| compound | space group | method | result |
|---|---|---|---|
| TbSeO3Cl | Pnma | PBEsol | a-axis length 7.189 Å; b-axis lattice constant 6.986 Å; unit-cell parameter c 8.806 Å; density 4.826 g/cm^3; mean distance to the closest neighbouring atom 1.961 Å; shortest nearest-neighbor distance 1.685 Å |
| monoclinic AgCl2F4FrSn | C2, No. 5 | PET-MAD-S 1.6+D3(BJ) (machine-learned potential) | transverse wave speed c_T in a polycrystalline solid 1.040 km/s; θ_D from the mean sound velocity 120.2 K |